1. Sr2RhIrO6 (space group C2/m, No. 12): DFT-r2SCAN magnetic Curie temperature 89 K, mean-field ordering temperature 213 K, Weiss temperature 184 K, bandwidth of the spin-wave dispersion 320 meV